Relaxed structures from a DFT study of these cases:
- interstitial O in Al3Ni (Pnma)
- interstitial O next to a vacancy of Al in Al3Ni (Pnma)
- interstitial O next to a vacancy of Ni in Al3Ni (Pnma)
- the rearranged defect that replaces one Al with O in Al3Ni (Pnma)

They can include metastable forms and reference structures, such as a clean host or a free molecule. Learned potentials proposed many of the starting structures, and made any amorphous part.

A periodic cell (Al144Ni47O), relaxed in r2SCAN:
192
Lattice="0 -14.6165 0 -13.161 -7.3082 0 0 -7.3082 -14.3095" pbc="T T T"
Ni -10.695 -27.432 -14.036
Al -6.643 -23.779 -13.95
Ni -10.722 -20.112 -14.041
Ni -4.152 -20.098 -14.037
Ni -4.175 -12.799 -14.032
Al -8.653 -26.086 -13.912
Al -6.657 -16.423 -13.917
Al -0.061 -16.45 -13.914
Al -0.055 -9.135 -13.918
Al -8.752 -21.544 -13.672
Al -2.17 -21.518 -13.663
Al -8.741 -18.692 -13.675
Al -2.168 -18.681 -13.665
Al -8.67 -14.221 -13.659
Al -2.175 -14.207 -13.652
Al -2.173 -11.378 -13.651
Al -12.102 -26.019 -12.578
Al -12.024 -21.526 -12.565
Al -5.47 -21.519 -12.577
Al -12.03 -18.684 -12.567
Al -5.479 -18.676 -12.569
Al -12.068 -14.193 -12.576
Al -5.494 -14.194 -12.576
Al -5.395 -11.357 -12.586
Al -9.844 -23.965 -12.324
Al -9.913 -16.454 -12.336
Al -3.361 -16.422 -12.322
Al -3.336 -9.155 -12.323
Ni -7.449 -20.126 -12.191
Ni -0.886 -20.103 -12.183
Ni -0.848 -12.795 -12.19
O -8.847 -11.161 -12.124
Ni -12.259 -23.784 -11.678
Ni -5.708 -23.755 -11.698
Ni -12.29 -16.428 -11.667
Ni -5.748 -16.42 -11.662
Al -9.815 -12.721 -11.584
Al -9.816 -20.093 -11.53
Al -3.257 -20.085 -11.527
Al -3.233 -12.792 -11.508
Al -7.717 -22.381 -11.282
Al -7.709 -17.861 -11.284
Al -1.128 -17.853 -11.275
Al -7.739 -14.977 -11.273
Al -1.101 -15.041 -11.281
Al -1.109 -10.549 -11.274
Al -1.129 -7.724 -11.276
Al -7.489 -10.565 -11.061
Al -10.965 -22.348 -10.208
Al -10.999 -17.861 -10.182
Al -4.421 -17.848 -10.189
Al -10.985 -15.033 -10.175
Al -4.429 -15.02 -10.181
Al -4.435 -10.538 -10.166
Al -4.411 -7.711 -10.192
Al -11.05 -25.134 -10.085
Al -6.52 -12.821 -9.977
Al -13.102 -20.103 -9.94
Al -6.51 -20.119 -9.943
Al -13.097 -12.789 -9.941
Ni -9.014 -16.455 -9.802
Ni -2.436 -16.438 -9.811
Ni -2.437 -9.134 -9.803
Ni -8.999 -23.736 -9.737
Ni -10.732 -20.101 -9.273
Ni -4.139 -20.089 -9.268
Ni -10.705 -12.779 -9.311
Ni -4.151 -12.782 -9.265
Al -6.64 -16.448 -9.137
Al -0.077 -16.443 -9.122
Al -0.061 -9.126 -9.138
Al -6.627 -9.023 -9.055
Al -8.75 -21.497 -8.89
Al -8.747 -18.695 -8.906
Al -2.167 -18.678 -8.897
Al -8.712 -14.174 -8.942
Al -2.175 -14.201 -8.898
Al -8.725 -11.38 -8.874
Al -2.171 -11.371 -8.896
Al -2.17 -6.896 -8.893
Al -12.041 -21.52 -7.809
Al -5.434 -21.494 -7.776
Al -12.044 -18.683 -7.802
Al -5.454 -18.673 -7.805
Al -12.034 -14.199 -7.811
Al -5.461 -14.195 -7.793
Al -12.045 -11.399 -7.773
Al -5.477 -11.367 -7.802
Al -9.94 -16.446 -7.568
Al -3.352 -16.44 -7.561
Al -3.35 -9.137 -7.55
Al -9.933 -23.74 -7.528
Ni -7.432 -20.09 -7.416
Ni -7.44 -12.792 -7.375
Ni -0.859 -12.789 -7.423
Ni -0.855 -5.485 -7.423
Ni -12.311 -23.757 -6.882
Ni -12.306 -16.439 -6.893
Ni -5.723 -16.438 -6.878
Al -9.816 -20.095 -6.757
Al -9.811 -12.804 -6.754
Al -3.235 -12.783 -6.753
Ni -5.714 -9.127 -6.843
Al -3.223 -5.47 -6.752
Al -1.13 -17.861 -6.51
Al -7.702 -17.847 -6.538
Al -7.704 -15.029 -6.523
Al -1.126 -15.026 -6.512
Al -7.691 -10.549 -6.497
Al -1.121 -10.549 -6.512
Al -7.701 -7.721 -6.524
Al -1.121 -7.721 -6.511
Al -11.009 -22.338 -5.411
Al -11.006 -17.855 -5.42
Al -4.401 -17.859 -5.421
Al -10.998 -15.024 -5.421
Al -4.404 -15.021 -5.416
Al -10.998 -10.553 -5.407
Al -4.406 -10.555 -5.407
Al -4.392 -7.716 -5.404
Al -13.104 -20.099 -5.175
Al -6.507 -20.095 -5.18
Al -13.104 -12.79 -5.169
Al -6.513 -12.79 -5.151
Ni -9.016 -16.441 -5.052
Ni -2.43 -16.44 -5.037
Ni -9.018 -9.137 -5.044
Ni -2.427 -9.137 -5.032
Ni -10.735 -20.099 -4.506
Ni -10.732 -12.79 -4.502
Ni -4.139 -12.786 -4.495
Ni -4.136 -5.483 -4.501
Al -6.632 -16.44 -4.382
Al -0.061 -16.448 -4.364
Al -6.638 -9.126 -4.36
Al -0.057 -9.134 -4.367
Al -8.756 -21.513 -4.16
Al -8.76 -18.692 -4.186
Al -8.751 -14.196 -4.144
Al -2.165 -14.202 -4.123
Al -8.751 -11.381 -4.135
Al -2.163 -11.375 -4.123
Al -2.158 -6.899 -4.12
Al -2.165 -4.065 -4.119
Al -12.044 -21.517 -3.027
Al -12.044 -18.679 -3.034
Al -5.433 -18.68 -3.038
Al -12.044 -14.204 -3.027
Al -5.445 -14.202 -3.024
Al -12.043 -11.377 -3.024
Al -5.452 -11.37 -3.02
Al -5.449 -6.894 -3.024
Al -9.945 -16.427 -2.805
Al -3.342 -16.436 -2.792
Al -9.942 -9.148 -2.798
Al -3.35 -9.142 -2.784
Ni -7.44 -20.088 -2.724
Ni -7.434 -12.789 -2.666
Ni -0.854 -12.789 -2.652
Ni -0.858 -5.483 -2.642
Ni -12.305 -16.449 -2.112
Ni -5.719 -16.442 -2.119
Ni -12.306 -9.136 -2.111
Ni -5.729 -9.13 -2.108
Al -9.826 -20.109 -2.025
Al -9.812 -12.789 -1.993
Al -3.229 -12.785 -1.979
Al -3.232 -5.489 -1.98
Al -7.695 -17.814 -1.858
Al -7.703 -15.012 -1.762
Al -7.703 -10.555 -1.75
Al -7.716 -7.721 -1.775
Al -1.124 -15.028 -1.742
Al -1.124 -10.554 -1.738
Al -1.127 -7.724 -1.735
Al -1.126 -3.247 -1.736
Al -10.997 -15.031 -0.65
Al -4.375 -3.236 -0.669
Al -10.99 -17.868 -0.631
Al -4.403 -15.032 -0.643
Al -10.995 -10.561 -0.647
Al -4.415 -10.551 -0.64
Al -10.975 -7.727 -0.643
Al -4.399 -7.735 -0.643
Al -6.479 -5.489 -0.523
Al -13.086 -20.107 -0.418
Al -13.104 -12.796 -0.391
Al -6.525 -12.793 -0.409
Ni -9.016 -16.443 -0.332
Ni -9.019 -9.147 -0.292
Ni -2.432 -9.141 -0.262
Ni -2.422 -1.826 -0.27

A periodic cell (Al144Ni47O), relaxed in r2SCAN:
192
Lattice="0 -14.6165 0 -13.161 -7.3082 0 0 -7.3082 -14.3095" pbc="T T T"
Ni -10.695 -27.38 -14.036
Ni -10.722 -20.084 -14.041
Ni -4.152 -20.097 -14.037
Al -6.643 -16.416 -13.95
Ni -4.175 -12.78 -14.032
Al -6.657 -23.773 -13.917
Al -0.055 -16.444 -13.918
Al -8.653 -14.109 -13.912
Al -0.061 -9.129 -13.914
Al -8.67 -25.974 -13.659
Al -8.741 -21.503 -13.675
Al -2.168 -21.514 -13.665
Al -8.752 -18.651 -13.672
Al -2.17 -18.677 -13.663
Al -2.173 -14.201 -13.651
Al -2.175 -11.372 -13.652
Al -12.068 -26.002 -12.576
Al -12.03 -21.512 -12.567
Al -5.479 -21.519 -12.569
Al -12.024 -18.669 -12.565
Al -5.47 -18.676 -12.577
Al -12.102 -14.176 -12.579
Al -5.395 -14.222 -12.586
Al -5.494 -11.385 -12.576
Al -9.913 -23.741 -12.336
Al -3.336 -16.424 -12.323
Al -9.844 -16.23 -12.325
Al -3.361 -9.157 -12.322
Ni -7.449 -20.069 -12.191
Ni -0.886 -20.092 -12.183
Ni -0.848 -12.784 -12.19
O -8.848 -14.418 -12.124
Ni -12.29 -23.767 -11.667
Ni -12.259 -16.412 -11.677
Ni -5.708 -16.441 -11.698
Ni -5.748 -9.159 -11.662
Al -9.816 -12.859 -11.584
Al -9.816 -20.103 -11.53
Al -3.257 -20.11 -11.527
Al -3.233 -12.787 -11.508
Al -7.709 -22.334 -11.284
Al -1.129 -17.855 -11.276
Al -7.717 -17.815 -11.282
Al -1.109 -15.03 -11.274
Al -7.739 -10.602 -11.273
Al -1.101 -10.538 -11.281
Al -1.128 -7.726 -11.275
Al -7.489 -15.014 -11.061
Al -10.985 -25.163 -10.176
Al -10.999 -22.334 -10.182
Al -4.411 -17.868 -10.192
Al -10.965 -17.847 -10.208
Al -4.435 -15.041 -10.166
Al -4.429 -10.559 -10.181
Al -4.421 -7.73 -10.189
Al -11.051 -15.061 -10.085
Al -6.52 -12.757 -9.977
Al -13.102 -20.092 -9.94
Al -6.51 -20.076 -9.943
Al -13.097 -12.79 -9.941
Ni -9.014 -23.741 -9.802
Ni -2.437 -16.445 -9.803
Ni -2.436 -9.141 -9.811
Ni -8.999 -16.459 -9.737
Ni -10.732 -20.094 -9.273
Ni -4.139 -20.106 -9.268
Ni -10.705 -12.8 -9.31
Ni -4.151 -12.796 -9.265
Al -6.627 -16.556 -9.055
Al -0.061 -16.453 -9.138
Al -6.64 -9.131 -9.137
Al -0.077 -9.136 -9.122
Al -8.747 -21.501 -8.906
Al -8.75 -18.699 -8.89
Al -2.17 -18.683 -8.893
Al -8.725 -14.199 -8.874
Al -2.171 -14.208 -8.896
Al -8.712 -11.405 -8.942
Al -2.175 -11.377 -8.898
Al -2.167 -6.901 -8.897
Al -12.044 -21.513 -7.802
Al -5.454 -21.522 -7.805
Al -12.041 -18.676 -7.809
Al -5.434 -18.701 -7.776
Al -12.045 -14.18 -7.773
Al -5.477 -14.212 -7.802
Al -12.034 -11.38 -7.811
Al -5.461 -11.384 -7.793
Al -9.94 -23.75 -7.568
Al -3.35 -16.442 -7.55
Al -3.352 -9.139 -7.561
Al -9.934 -16.455 -7.528
Ni -7.432 -20.105 -7.416
Ni -7.44 -12.787 -7.375
Ni -0.859 -12.79 -7.423
Ni -0.855 -5.478 -7.423
Ni -12.306 -23.756 -6.893
Ni -12.311 -16.439 -6.881
Ni -5.723 -9.141 -6.878
Al -9.816 -20.1 -6.757
Ni -5.714 -16.452 -6.843
Al -9.812 -12.775 -6.754
Al -3.235 -12.796 -6.753
Al -3.223 -5.493 -6.752
Al -7.701 -17.858 -6.524
Al -1.121 -17.858 -6.511
Al -7.691 -15.03 -6.497
Al -1.121 -15.03 -6.512
Al -1.126 -10.553 -6.512
Al -7.704 -10.55 -6.524
Al -7.702 -7.732 -6.538
Al -1.13 -7.718 -6.51
Al -11.006 -22.34 -5.42
Al -11.009 -17.858 -5.411
Al -4.392 -17.863 -5.404
Al -10.998 -15.026 -5.407
Al -4.406 -15.024 -5.407
Al -10.998 -10.554 -5.421
Al -4.404 -10.558 -5.416
Al -4.401 -7.72 -5.421
Al -13.104 -20.097 -5.174
Al -6.507 -20.1 -5.18
Al -13.104 -12.789 -5.169
Al -6.513 -12.788 -5.152
Ni -9.016 -9.138 -5.052
Ni -9.018 -16.442 -5.044
Ni -2.427 -16.442 -5.032
Ni -2.43 -9.138 -5.037
Ni -10.735 -20.096 -4.506
Ni -10.732 -12.789 -4.502
Ni -4.139 -12.792 -4.495
Ni -4.136 -5.48 -4.501
Al -6.638 -16.453 -4.361
Al -0.057 -16.445 -4.367
Al -6.632 -9.139 -4.382
Al -0.061 -9.131 -4.364
Al -8.76 -21.503 -4.186
Al -8.756 -18.682 -4.16
Al -8.751 -14.198 -4.135
Al -2.163 -14.204 -4.123
Al -8.751 -11.383 -4.144
Al -2.165 -11.377 -4.123
Al -2.165 -6.897 -4.119
Al -2.158 -4.064 -4.12
Al -12.044 -21.516 -3.034
Al -12.044 -18.678 -3.027
Al -5.449 -18.684 -3.024
Al -12.043 -14.202 -3.024
Al -5.452 -14.208 -3.02
Al -12.044 -11.375 -3.027
Al -5.445 -11.376 -3.024
Al -5.433 -6.899 -3.038
Al -9.942 -16.431 -2.798
Al -3.35 -16.437 -2.784
Al -9.945 -9.152 -2.805
Al -3.342 -9.143 -2.792
Ni -7.44 -20.107 -2.724
Ni -7.434 -12.79 -2.666
Ni -0.854 -12.789 -2.652
Ni -0.858 -5.479 -2.642
Ni -12.306 -16.443 -2.111
Ni -5.729 -16.449 -2.108
Ni -12.305 -9.13 -2.112
Ni -5.719 -9.137 -2.119
Al -9.826 -20.087 -2.025
Al -9.812 -12.79 -1.993
Al -3.229 -12.794 -1.979
Al -3.232 -5.473 -1.979
Al -7.695 -7.765 -1.858
Al -7.716 -17.858 -1.775
Al -7.703 -15.024 -1.75
Al -7.703 -10.567 -1.762
Al -1.124 -15.025 -1.738
Al -1.124 -10.551 -1.742
Al -1.126 -7.715 -1.736
Al -1.127 -3.239 -1.735
Al -10.997 -10.548 -0.65
Al -4.375 -7.727 -0.669
Al -10.975 -17.852 -0.644
Al -10.995 -15.018 -0.647
Al -4.415 -15.028 -0.64
Al -4.403 -10.547 -0.643
Al -10.99 -7.711 -0.631
Al -4.399 -3.228 -0.643
Al -6.479 -5.473 -0.522
Al -13.086 -20.089 -0.418
Al -13.104 -12.783 -0.391
Al -6.524 -12.786 -0.409
Ni -9.019 -16.432 -0.292
Ni -9.016 -9.136 -0.332
Ni -2.422 -9.136 -0.27
Ni -2.432 -1.822 -0.262

A periodic cell (Al143Ni48O), relaxed in r2SCAN:
192
Lattice="0 -14.6165 0 -13.161 -7.3082 0 0 -7.3082 -14.3095" pbc="T T T"
Ni -10.691 -27.446 -14.065
Ni -10.749 -20.086 -14.115
Ni -4.16 -20.088 -14.033
Ni -4.144 -12.782 -14.039
Al -6.639 -23.745 -13.915
Al -6.64 -16.45 -13.904
Al -0.067 -9.162 -13.9
Al -8.71 -21.486 -13.784
Al -0.043 -16.579 -13.768
Al -8.726 -26.012 -13.725
Al -2.159 -21.477 -13.678
Al -2.142 -14.186 -13.677
Al -2.17 -11.354 -13.659
Al -8.775 -18.702 -13.643
Al -2.184 -18.657 -13.627
Al -8.739 -14.217 -13.648
Al -12.27 -21.532 -12.798
Ni -11.954 -25.783 -12.571
Al -5.465 -21.512 -12.565
Al -12.018 -18.725 -12.562
Al -5.487 -18.703 -12.561
Al -5.482 -14.198 -12.57
Al -12.047 -14.138 -12.564
Al -5.475 -11.377 -12.575
Al -10.148 -23.844 -12.352
Al -3.307 -16.451 -12.307
Al -9.919 -16.448 -12.324
Al -3.342 -9.114 -12.324
Ni -7.503 -20.154 -12.171
Ni -0.875 -20.096 -12.189
Ni -7.478 -12.767 -12.174
Ni -0.874 -12.773 -12.152
O -10.909 -22.16 -11.75
Ni -12.283 -16.458 -11.667
Ni -5.724 -16.453 -11.657
Ni -5.717 -9.145 -11.662
Al -9.951 -12.653 -11.587
Al -9.911 -20.338 -11.534
Al -3.227 -20.093 -11.521
Al -3.25 -12.804 -11.531
Al -7.695 -22.399 -11.303
Al -7.717 -17.879 -11.287
Al -0.826 -17.823 -11.304
Al -7.712 -15.03 -11.283
Al -1.181 -14.988 -11.259
Al -7.727 -10.525 -11.306
Al -1.105 -10.542 -11.275
Al -1.103 -7.719 -11.295
Al -11.2 -25.209 -10.274
Al -10.993 -17.883 -10.175
Al -4.407 -17.861 -10.186
Al -10.99 -15.017 -10.198
Al -4.397 -15.034 -10.201
Al -4.413 -10.55 -10.186
Al -4.421 -7.724 -10.179
Al -11.095 -22.446 -9.956
Al -13.058 -12.795 -9.975
Al -13.1 -20.12 -9.899
Al -6.52 -20.119 -9.942
Ni -2.378 -16.469 -9.854
Al -6.533 -12.776 -9.934
Ni -9.081 -23.793 -9.819
Ni -9.02 -16.454 -9.814
Ni -2.427 -9.13 -9.815
Ni -4.143 -20.1 -9.276
Ni -4.157 -12.787 -9.275
Ni -10.731 -20.102 -9.219
Al -6.635 -16.449 -9.156
Ni -10.728 -12.801 -9.247
Al -6.679 -9.15 -9.137
Al -0.05 -9.129 -9.132
Al -2.134 -18.706 -8.962
Al -0.115 -16.421 -8.98
Al -8.764 -21.536 -8.919
Al -8.749 -18.69 -8.897
Al -8.753 -14.208 -8.903
Al -2.2 -14.199 -8.869
Al -8.808 -11.379 -8.919
Al -2.174 -11.374 -8.9
Al -2.159 -6.896 -8.907
Al -5.46 -21.517 -7.803
Al -12.036 -18.664 -7.778
Al -5.463 -18.693 -7.806
Al -12.039 -14.208 -7.793
Al -5.455 -14.207 -7.809
Al -12.033 -11.363 -7.788
Al -5.458 -11.373 -7.799
Al -12.042 -21.467 -7.68
Al -3.335 -16.456 -7.584
Al -3.351 -9.129 -7.563
Al -9.932 -23.764 -7.52
Al -9.931 -16.448 -7.547
Ni -7.445 -20.11 -7.437
Ni -7.443 -12.785 -7.441
Ni -0.859 -12.779 -7.414
Ni -0.85 -5.477 -7.436
Ni -12.305 -16.442 -6.871
Ni -5.716 -16.446 -6.906
Ni -5.73 -9.136 -6.895
Ni -12.306 -23.738 -6.793
Al -3.236 -12.778 -6.751
Al -3.225 -5.473 -6.775
Al -9.799 -20.082 -6.731
Al -9.808 -12.797 -6.747
Al -7.698 -17.86 -6.517
Al -1.137 -17.86 -6.523
Al -7.7 -15.031 -6.525
Al -1.148 -15.013 -6.492
Al -7.708 -10.553 -6.527
Al -1.133 -10.545 -6.508
Al -7.705 -7.721 -6.511
Al -1.126 -7.714 -6.515
Al -10.994 -17.852 -5.382
Al -4.413 -17.856 -5.429
Al -10.99 -15.038 -5.4
Al -4.401 -15.025 -5.43
Al -10.985 -10.555 -5.381
Al -4.409 -10.545 -5.418
Al -4.41 -7.72 -5.422
Al -10.981 -22.343 -5.34
Al -6.522 -20.102 -5.18
Al -13.102 -12.779 -5.18
Al -6.518 -12.794 -5.184
Al -13.102 -20.078 -5.141
Ni -9.007 -16.446 -5.037
Ni -2.436 -16.439 -5.037
Ni -9.007 -9.138 -5.031
Ni -2.438 -9.131 -5.038
Ni -10.724 -20.093 -4.474
Ni -10.722 -12.793 -4.493
Ni -4.145 -12.783 -4.506
Ni -4.15 -5.482 -4.522
Al -6.631 -16.439 -4.38
Al -0.07 -16.443 -4.355
Al -6.635 -9.139 -4.369
Al -0.068 -9.143 -4.375
Al -8.73 -21.51 -4.118
Al -8.735 -18.683 -4.125
Al -8.742 -14.21 -4.138
Al -2.169 -14.189 -4.101
Al -8.729 -11.377 -4.132
Al -2.17 -11.365 -4.103
Al -2.171 -6.902 -4.12
Al -2.189 -4.063 -4.136
Al -12.034 -21.485 -2.973
Al -12.024 -18.686 -2.97
Al -5.44 -18.682 -3.038
Al -12.051 -14.207 -3.039
Al -5.441 -14.203 -3.033
Al -12.039 -11.375 -3.01
Al -5.451 -11.373 -3.027
Al -5.446 -6.897 -3.03
Al -9.926 -16.493 -2.762
Al -3.347 -16.42 -2.787
Al -9.923 -9.129 -2.777
Al -3.339 -9.118 -2.777
Ni -7.431 -12.797 -2.66
Ni -7.42 -5.478 -2.655
Ni -0.865 -5.472 -2.692
Ni -0.848 -12.769 -2.599
Ni -12.29 -16.451 -2.154
Ni -5.711 -16.446 -2.128
Ni -12.306 -9.121 -2.116
Ni -5.715 -9.134 -2.118
Al -9.775 -20.09 -1.961
Al -9.808 -12.78 -2.015
Al -3.229 -12.782 -1.966
Al -3.224 -5.483 -1.981
Al -7.689 -15.058 -1.781
Al -1.149 -3.215 -1.768
Al -7.682 -17.85 -1.747
Al -1.11 -15.006 -1.722
Al -7.694 -10.558 -1.733
Al -1.127 -10.516 -1.733
Al -7.688 -7.72 -1.733
Al -1.076 -7.716 -1.697
Al -11.024 -15.044 -0.667
Al -4.417 -15.02 -0.639
Al -10.987 -10.534 -0.646
Al -4.406 -10.541 -0.638
Al -10.99 -7.74 -0.61
Al -4.407 -7.716 -0.633
Al -4.405 -3.235 -0.646
Al -11.046 -17.837 -0.48
Al -13.119 -12.66 -0.48
Al -6.508 -12.79 -0.419
Al -6.505 -5.484 -0.413
Al -13.06 -19.914 -0.271
Ni -9.002 -9.146 -0.269
Ni -2.433 -1.801 -0.265
Ni -9.019 -16.434 -0.246
Ni -2.425 -9.123 -0.25

A periodic cell (Al143Ni48O), relaxed in r2SCAN:
192
Lattice="0 -14.6165 0 -13.161 -7.3082 0 0 -7.3082 -14.3095" pbc="T T T"
Ni -10.682 -27.458 -14.081
Ni -10.744 -20.103 -14.036
Ni -4.126 -20.074 -14.035
Ni -4.141 -12.773 -14.037
Al -6.642 -23.747 -13.919
Al -2.056 -21.396 -13.916
Al -6.635 -16.445 -13.915
Al -0.072 -9.092 -13.944
Al -0.081 -16.644 -13.814
Al -8.706 -26.018 -13.713
Al -8.767 -21.526 -13.671
Al -8.748 -18.691 -13.672
Al -2.141 -18.659 -13.651
Al -2.162 -14.191 -13.67
Al -2.175 -11.33 -13.67
Al -8.726 -14.224 -13.649
Ni -12.019 -25.971 -12.582
Al -12.079 -21.494 -12.555
Al -5.526 -21.491 -12.573
Al -12.052 -18.66 -12.573
Al -5.493 -18.702 -12.573
Al -5.458 -14.205 -12.567
Al -12.046 -14.088 -12.583
Al -5.459 -11.366 -12.572
Al -10.028 -23.907 -12.361
Al -9.912 -16.431 -12.331
Al -3.303 -16.449 -12.312
Al -3.272 -8.91 -12.329
Ni -7.475 -20.11 -12.187
Ni -7.448 -12.786 -12.183
Ni -0.877 -12.737 -12.186
O -2.28 -21.727 -12.128
Ni -5.683 -23.725 -11.68
Ni -5.704 -16.467 -11.667
Ni -12.282 -16.405 -11.722
Ni -12.344 -23.673 -11.611
Al -3.234 -20.163 -11.58
Al -9.917 -12.681 -11.596
Al -9.839 -20.082 -11.527
Al -3.243 -12.794 -11.532
Al -7.735 -22.369 -11.296
Al -7.711 -17.864 -11.278
Al -1.01 -17.945 -11.327
Al -7.69 -15.035 -11.274
Al -1.146 -14.997 -11.281
Al -7.693 -10.542 -11.299
Al -1.133 -10.488 -11.283
Al -0.923 -7.716 -11.065
Al -11.124 -25.23 -10.267
Al -10.985 -22.343 -10.19
Al -11 -17.851 -10.191
Al -4.405 -17.857 -10.169
Al -11.009 -15.029 -10.193
Al -4.408 -15.029 -10.189
Al -4.389 -10.54 -10.209
Al -4.475 -7.76 -10.079
Al -13.075 -12.774 -10.018
Al -13.097 -20.06 -9.936
Al -6.521 -20.118 -9.946
Al -6.528 -12.783 -9.939
Ni -9.044 -23.781 -9.836
Ni -9.018 -16.444 -9.806
Ni -2.414 -16.446 -9.827
Ni -2.421 -9.149 -9.733
Ni -10.724 -20.103 -9.273
Ni -4.124 -20.11 -9.312
Ni -10.733 -12.811 -9.271
Ni -4.152 -12.787 -9.275
Al -6.639 -16.455 -9.143
Al -0.059 -16.418 -9.132
Al -6.677 -9.143 -9.132
Al -2.098 -18.722 -8.994
Al -0.049 -9.242 -9.046
Al -8.752 -21.531 -8.907
Al -8.754 -18.687 -8.897
Al -8.757 -14.21 -8.903
Al -2.165 -14.194 -8.902
Al -8.8 -11.383 -8.922
Al -2.171 -11.388 -8.888
Al -2.143 -6.893 -8.871
Al -12.029 -21.514 -7.797
Al -5.466 -21.49 -7.771
Al -12.013 -18.699 -7.772
Al -5.463 -18.695 -7.815
Al -12.057 -14.215 -7.806
Al -5.466 -14.208 -7.808
Al -12.043 -11.381 -7.811
Al -5.466 -11.372 -7.81
Al -9.947 -23.759 -7.575
Al -3.352 -16.445 -7.586
Al -9.932 -16.451 -7.548
Al -3.352 -9.148 -7.525
Ni -7.443 -20.102 -7.427
Ni -7.452 -12.791 -7.433
Ni -0.852 -12.79 -7.406
Ni -0.857 -5.481 -7.379
Ni -12.306 -23.756 -6.872
Ni -5.723 -16.452 -6.898
Ni -5.735 -9.135 -6.888
Ni -12.292 -16.454 -6.838
Al -9.827 -12.801 -6.754
Al -3.237 -12.794 -6.759
Al -3.227 -5.456 -6.769
Al -9.806 -20.111 -6.743
Al -7.704 -17.862 -6.512
Al -1.125 -17.861 -6.534
Al -7.707 -15.035 -6.517
Al -1.119 -15.033 -6.533
Al -7.721 -10.557 -6.527
Al -1.118 -10.55 -6.513
Al -7.72 -7.727 -6.518
Al -1.108 -7.721 -6.488
Al -10.985 -22.336 -5.412
Al -10.979 -17.867 -5.385
Al -4.408 -17.862 -5.431
Al -10.99 -15.03 -5.398
Al -4.418 -15.033 -5.427
Al -10.986 -10.566 -5.42
Al -4.424 -10.55 -5.413
Al -4.408 -7.721 -5.412
Al -13.081 -20.091 -5.161
Al -6.521 -20.104 -5.175
Al -13.091 -12.793 -5.15
Al -6.526 -12.795 -5.183
Ni -2.429 -16.443 -5.052
Ni -9.009 -16.447 -5.024
Ni -9.014 -9.144 -5.036
Ni -2.435 -9.137 -5.036
Ni -10.716 -20.097 -4.479
Ni -10.721 -12.799 -4.483
Ni -4.152 -12.788 -4.509
Ni -4.146 -5.484 -4.513
Al -0.049 -16.452 -4.382
Al -6.632 -16.444 -4.374
Al -6.64 -9.136 -4.374
Al -0.056 -9.155 -4.339
Al -2.173 -14.186 -4.175
Al -8.743 -21.519 -4.122
Al -8.732 -18.686 -4.125
Al -8.747 -14.215 -4.12
Al -8.748 -11.383 -4.125
Al -2.171 -11.38 -4.147
Al -2.164 -6.898 -4.117
Al -2.167 -4.079 -4.147
Al -12.011 -21.505 -3.006
Al -12.02 -18.694 -2.971
Al -5.443 -18.684 -3.037
Al -12.033 -14.223 -3.008
Al -5.462 -14.21 -3.039
Al -12.027 -11.381 -3.018
Al -5.466 -11.374 -3.033
Al -5.447 -6.9 -3.03
Al -3.358 -16.459 -2.809
Al -9.922 -9.14 -2.786
Al -3.358 -9.116 -2.79
Al -9.937 -16.479 -2.747
Ni -7.437 -12.798 -2.653
Ni -0.856 -12.795 -2.668
Ni -7.418 -5.485 -2.659
Ni -0.851 -5.487 -2.661
Ni -12.302 -16.466 -2.079
Ni -5.714 -16.44 -2.119
Ni -12.296 -9.134 -2.116
Ni -5.723 -9.139 -2.117
Al -9.776 -20.087 -1.977
Al -9.809 -12.803 -1.976
Al -3.253 -12.777 -2.022
Al -3.223 -5.483 -1.986
Al -1.106 -15.071 -1.852
Al -7.682 -17.853 -1.754
Al -1.156 -10.536 -1.778
Al -1.123 -3.256 -1.764
Al -7.705 -15.037 -1.742
Al -7.699 -10.559 -1.746
Al -7.693 -7.724 -1.742
Al -1.093 -7.723 -1.7
Al -4.413 -3.237 -0.65
Al -11.022 -15.053 -0.606
Al -4.408 -15.017 -0.632
Al -10.986 -10.548 -0.639
Al -4.406 -10.543 -0.646
Al -10.955 -7.748 -0.633
Al -4.413 -7.712 -0.641
Al -11.021 -17.873 -0.494
Al -13.025 -19.948 -0.407
Al -13.116 -12.765 -0.401
Al -6.513 -12.796 -0.417
Al -6.5 -5.493 -0.411
Ni -9.014 -16.45 -0.264
Ni -8.994 -9.154 -0.274
Ni -2.44 -9.123 -0.277
Ni -2.433 -1.816 -0.333
